Simulation summary

- Fe4RhIr3 (Pmmm, orthorhombic), 193Ir Mössbauer spectrum: r²SCAN mean isomer shift against Ir metal 0.17 mm/s
- Mg2Rh4InGe (P4/mmm, tetragonal): r²SCAN permittivity at 633 nm (ε1) 1.4, permittivity at 633 nm (ε2) 19
- C16H10BrNO2 (P-1, triclinic): HSE calculated band gap 3.27 eV
- Sr3Al2O5Cl2 (P2_12_12_1, orthorhombic): r²SCAN hole mass (along c) 13 m_e, hole mass (along b) 17 m_e, hole mass (along a) 26 m_e
- YPt4Al (Cmmm, orthorhombic): r²SCAN resistivity times mean free path along worst axis 21.5 ×10⁻¹⁶ Ω m²
- Sr2BiGaSe5 (Cmc2_1, orthorhombic): r2SCAN+rVV10 elastic constant (C11) 95.1 GPa, elastic constant (C12) 27.2 GPa, elastic constant (C13) 32.7 GPa, elastic constant (C22) 61.4 GPa, elastic constant (C23) 36.2 GPa, elastic constant (C33) 60.9 GPa
- AuSn2Te (R3m, rhombohedral): r2SCAN+rVV10 absorption of a small sphere in water (400 to 700 nm) 12 μm²/μm³, absorption of a small sphere in water (700 to 1350 nm) 2.9 μm²/μm³
- Na2BaPbBr6 (R3): r2SCAN+rVV10 mean Bader charge (Na) 0.87 e, mean Bader charge (Ba) 1.58 e, mean Bader charge (Pb) 1.23 e, mean Bader charge (Br) -0.76 e
- In2Sn2S5 (C2/m, monoclinic): HSE calculated least direct gap 0.61 eV, calculated band gap with spin-orbit coupling 0.60 eV, calculated least direct gap with spin-orbit coupling 0.60 eV
- C10H13CuN3O6 (P-1, triclinic): r2SCAN+rVV10 electrons per atom (filled shells, C 2p) 2.6, band centre from the valence band top (filled shells, C 2p) -5.50 eV, electrons per atom (filled shells, O 2p) 4.7, band centre from the valence band top (filled shells, O 2p) -4.03 eV
- CaIr2P (I4_1/amd, tetragonal): r²SCAN absorption of a small sphere in water (400 to 700 nm) 13 μm²/μm³, absorption of a small sphere in water (700 to 1350 nm) 3.8 μm²/μm³
- trichlorosulfonium hexachloroantimonate (R-3m, rhombohedral): r2SCAN + spin-orbit coupling valence split off energy 0.073 eV, valence spin splitting 0.00 meV, valence spin splitting coefficient α 0.00 eV Å, conduction spin splitting 0.00 meV, conduction spin splitting coefficient α 0.00 eV Å